Simulation summary

Formula; Space group; System; Theory; Remark; Result; experiment
Cs2UO4; I4/mmm; +0.75% biaxial strain in the (001) plane; PBE0+SOC; -; theoretical band gap 3.79 eV; -
NbPt7; Fm-3m; -; PET-OMat-S (machine-learned potential); -; "shear modulus (Hill average) 72.99 GPa; Young's modulus (Hill average) 198.7 GPa; elastic constant C11 305.7 GPa; elastic constant C12 205.5 GPa; elastic constant C44 93.92 GPa; Poisson's ratio (Hill average) 0.361"; -
Ru4AgGa5; P4/mmm; -; DFT (r2SCAN); -; density of states within about 0.2 eV of the Fermi level 0.550 states/eV per atom; -
Rh7Au; Fm-3m, #225; -; BLYP; -; formation energy 0.10 eV per atom; -
TlNO2; P3121, #152; +1.2% (0001) biaxial strain; MACE-MPA-0 (machine-learned potential); -; "energy relative to the unstrained cell 0.407 meV/atom; mean in-plane stress, positive in tension 0.293 GPa"; -
IrPd3; Pm-3m, #221; -; PET-OMat-S (machine-learned potential); -; lowest optical phonon at the zone centre (negative if imaginary) 124.7 cm⁻¹; -
Sc5Co4Sb; P4/mmm, #123; AFM, alternating (110) planes; hybrid DFT (HSE06); -; "density of states within about 0.4 eV of the Fermi level 0.421 states/eV per atom; largest spin moment on one atom 1.517 μB"; -
Ni5In3; Cmmm, #65; -1.6% (010) biaxial strain; DFT (PBEsol); -; theoretical band gap 0.00 eV; -
scheelite-type YVO4; I41/a, #88; +1.2% (100) biaxial strain; DFT (PBEsol); doubtful; electron effective mass 2.91 electron masses; -
VFe3; I4/mmm, #139; -; DFT (r2SCAN); doubtful; "density 7.442 g/cm³; mean distance to the nearest neighbour 2.442 Å; lattice constant a 3.454 Å; lattice constant c 8.173 Å; mean distance from the Fe site to its 12 nearest neighbours 2.598 Å"; -
YLuSi2; Amm2, #38; -; DFT (PBEsol); -; volume 20.2 Å³ per atom; -
Nb2Re2S7Te; Pm, #6; -; DFT (r2SCAN); -; theoretical smallest direct gap 1.180 eV; -
InAsS3Se; P1; -; PET-OMat-S (machine-learned potential); -; "shear modulus (Hill average) 7.08 GPa; Young's modulus (Hill average) 17.76 GPa; Poisson's ratio (Hill average) 0.253; longitudinal speed of sound in a polycrystal 2.484 km/s; transverse speed of sound in a polycrystal 1.428 km/s; elastic Debye temperature 153.6 K"; -
Kr; P63/mmc, #194; P = 0.5 GPa; rVV10; -; electron effective mass 0.41 electron masses; Kr (solid, Fm-3m) at ambient pressure: electron mass 0.5 m_e (from Wannier series of methyl iodide impurity, impurity absorption spectra)
Si7Ge2Sn5; R3m; at 1 GPa; MACE-MPA-0 (machine-learned potential); -; volume 25.5 Å³ per atom; -
Mg5NiIn; P4/mmm, #123; -; GAM; -; lowest optical phonon at the zone centre (negative if imaginary) 106.0 cm⁻¹; -
CaAl2Bi2; P63/mmc; -; DFT (r2SCAN); -; volume 30.4 Å³ per atom; -
CuGa2Te4; P-42m, #111; -; hybrid DFT (HSE06); without LO-TO splitting; highest zone-center phonon 226 cm⁻¹; -
PdAuAl2; Fm-3m; -; r2SCAN+rVV10; -; density of states within about 0.4 eV of the Fermi level 0.201 states/eV per atom; -
hexagonal MnNiSi; -; P = 6 GPa; DFT (r2SCAN); doubtful; orbital moment of the most magnetic element 0.003 μB; -
LaInBi2; P6/mmm, #191; same cell size and shape as LaGaBi2; DFT (PBEsol); doubtful; density of states within about 0.4 eV of the Fermi level 0.266 states/eV per atom; -
Ba4PtP; P2/m, #10; -; DFT (r2SCAN); -; formation energy -0.85 eV per atom; -
SrCa2In4O9; R32, #155; -; DFT (PBEsol); -; electron effective mass 0.31 electron masses; -
Fe6GaAl; P4/mmm, #123; -; SevenNet-0 (machine-learned potential); without LO-TO splitting; highest zone-center phonon 323 cm⁻¹; -
In6AlN3As4; R3m, #160; -; DFT (r2SCAN); -; volume 17.6 Å³ per atom; -
NbS2; -; atomically thin sheet; rVV10; without LO-TO splitting; highest zone-center phonon 380 cm⁻¹; -
Lu2Ge2O5; P-3m1, #164; -; DFT (PBEsol); -; electron effective mass 0.33 electron masses; -
Cu4ScInAl2S4Se4; C2, #5; +1% (100) biaxial strain; DFT (r2SCAN); -; "energy relative to the unstrained cell 1.339 meV/atom; mean in-plane stress, positive in tension 1.147 GPa"; -
CaRhO6Br; P312; -2.4% biaxial strain in the (0001) plane; hybrid DFT (HSE06); doubtful: two programs disagree under PBEsol; mean distance to the nearest neighbour 1.870 Å; -
LaScCu2O4; P-3m1, #164; -; GAM; -; formation energy -1.95 eV per atom; -
K2Mg2SbBi; P4mm, #99; -; hybrid DFT (HSE06); -; theoretical band gap 1.42 eV; -
CdHg2Te3; P-3m1, #164; -; hybrid DFT (HSE06); doubtful; density of states within about 0.2 eV of the Fermi level 0.455 states/eV per atom; -